DFT results

Calculations on the gas-phase dissociation InH(OtBu) → In(OtBu) + H with CCSD(T)//ωB97X-D3(BJ) (remark: not checked against measurements) yield a bond dissociation energy at 0 K of 0.83 eV. Calculations on one H2O molecule in amorphous AlN (at one cell's lowest site, centred 2.48 Å from the nearest atom of the undisturbed glass, closest contact H to N 1.62 Å, at rest) with r²SCAN+rVV10 (remark: a learned potential made the glass; bonds of the glass change; for the intact gas, which may also react with the glass) yield a highest harmonic frequency from the guest-only partial Hessian of 2970 cm⁻¹, a harmonic wavenumber ν̃ of the 2nd highest guest mode in a rigid glass matrix of 2460 cm⁻¹, an ω_harm of the guest (3rd highest mode, fixed host) of 1590 cm⁻¹, a 4th highest harmonic frequency of the guest (host atoms fixed) of 1070 cm⁻¹, a 5th highest harmonic frequency of the guest (host atoms fixed) of 920 cm⁻¹ and a 6th highest harmonic frequency of the guest (host atoms fixed) of 780 cm⁻¹. Calculations on the etch step (*Si)SiCl3 + HCl(g) → *SiH + SiCl4(g) (HCl breaking the last Si-Si back bond; once the site has reacted with 2 Cl2; Ge in place of one of the site's Si neighbours) on Si(100)(2×1)-Cl, one Cl atop each dimer atom (1.18 nm² cell) with r²SCAN+rVV10 (remark: not checked against measurements; includes the strain of a crowded layer; other bonds change too) yield a ΔE (separated reactants → separated products) of -2.95 eV, a final-state energy before desorption, relative to the separated reactants of -3.27 eV and a desorption energy (E_des) of the gas-phase product of 0.32 eV. Calculations on NH2N(a) → NH2(a) + N(a) on the Ni(111) facet with harmonic transition-state theory on RPBE//rev-vdW-DF2 yield a log10 of the rate constant of the forward reaction in s⁻¹ at 200 °C of 2.5, a log10 of the rate constant of the forward reaction in s⁻¹ at 300 °C of 4.3, a log10 of the rate constant of the forward reaction in s⁻¹ at 400 °C of 5.5 and a base-10 logarithm of the per-site reverse rate constant in s⁻¹ at 300 °C and unit coverages of -1.1. Calculations on aqueous [TaF4(OH)2]⁻ (octahedral, singlet) with B3LYP-D4/C-PCM with no outer waters yield an O–H bond length for the most positively charged H of 0.968 angstrom, a zero-point vibrational energy of 83.9 kJ mol⁻¹ and a co-ordination number of the tantalum centre of 6. Calculations on gas-phase negative ion formation via e⁻ + CH2FI → CH2F⁻ + I with ωB97M-V//ωB97X-D3(BJ) (remark: not checked against measurements) yield a thermodynamic threshold energy at 0 K of 1.98 eV. Calculations on an O atom (neighbours Ga at 1.83 Å (which has 4 O), In at 2.09 Å (4 O), In at 2.12 Å (5 O); 2.57 Å from the defect) at an O vacancy holding one H (charge 0; as H on metal; the missing O was bonded to 3 In; nearest metals In at 2.0 Å, In at 2.3 Å, In at 2.5 Å, In at 3.0 Å and In at 3.5 Å) in amorphous oxide with a metal composition of In:Ga:Zn = 3:2:1 with LAK on r²SCAN geometries (remark: not checked against measurements; a learned potential made the glass; it may ionize in a larger cell; this form is never the stable one in HSE06) yield a ¹⁷O Fermi contact term of -43.4 MHz, a smallest-magnitude principal value of the ¹⁷O hyperfine tensor of -36.7 MHz, a principal ¹⁷O HFCC (middle in magnitude) of -37.0 MHz and a largest-magnitude ¹⁷O A-tensor principal component of -56.4 MHz. Calculations on the reaction O-Zr(NMe2)3* + H → O-Zr(NMe2)2* + HNMe2 (ligand's removal by a hydrogen atom; following O-H* + Zr(NMe2)4 → O-Zr(NMe2)3* + HNMe2; the grafted Zr is bonded to one O and one OH of the surface) on α-cristobalite SiO2(101) surface with a single-silanol density of 4.9 nm⁻² (1.63 nm² cell) with ωB97M-V//r²SCAN+rVV10 (remark: not checked against measurements; a lower path may exist; other bonds change too) yield a reverse reaction barrier relative to the adsorbed product state of 1.59 eV and an overall reaction barrier, maximum energy rise from any state to a subsequent state, including product desorption of 0.63 eV. Calculations on the aqueous conversion of [CeF(H2O)7]²⁺ (square antiprismatic, doublet) to [CeF(H2O)8]²⁺ (tricapped trigonal prismatic, doublet) (balanced by liquid water) with ωB97M-V/SMD//B3LYP-D4 with 12 explicit outer waters and a learned potential's vibrations (remark: not checked against measurements; unsure by about 10 kJ/mol; a structure keeps a stray imaginary mode) yield a standard Gibbs energy change at 25 °C of 9.0 kJ mol⁻¹. Calculations on a CuInP2S6-type monolayer of CuInP2S6 (uniform polarization reversal at fixed lattice, starting with the dipole pointing up, s is the path length over all atoms) with r²SCAN+rVV10 (remark: not checked against measurements) yield a ΔV at s = 0.27 Å (vacuum above minus vacuum below) of 0.42 V, a ΔV at s = 0.56 Å (vacuum above minus vacuum below) of 0.34 V, a ΔV at s = 0.88 Å (vacuum above minus vacuum below) of 0.24 V, a ΔV at s = 1.14 Å (vacuum above minus vacuum below) of 0.15 V, a ΔV at s = 1.38 Å (vacuum above minus vacuum below) of 0.07 V and a ΔV at s = 1.79 Å (vacuum above minus vacuum below) of 0.00 V. Calculations on HF-assisted hydrolysis of the Si–N bond in the silicon nitride cluster model Si(NH2)2(OH)-NHSiH3 in aqueous solution (3 further explicit waters, etchant at 1 mol/L, associative path) with ωB97M-V/SMD//B3LYP-D4 (remark: this method missed its lab check) yield a relative electronic energy of the pre-reactive complex (separated reactants set to zero) of -69.7 kJ mol⁻¹, an electronic energy of transition state 1 (silicon–oxygen bond formation) referenced to the infinitely separated reactants of -52.4 kJ mol⁻¹, an electronic energy of the first intermediate (adduct) relative to the separated reactants of -79.2 kJ mol⁻¹, a relative electronic energy of TS2 (H transfer, separated reactants as zero) of -70.2 kJ mol⁻¹, a ΔE_el(separated reactants → adduct IM2) of -79.0 kJ mol⁻¹ and a relative electronic energy of TS3 (transfer of 2 H, separated reactants = 0) of -59.4 kJ mol⁻¹. Calculations on the gas-phase dissociative electron attachment e⁻ + WO2(OH) → WO(OH) + O⁻ with PBE0-D3(BJ)//ωB97X-D3(BJ) (remark: not checked against measurements) yield a thermodynamic threshold energy at 0 K of 5.67 eV.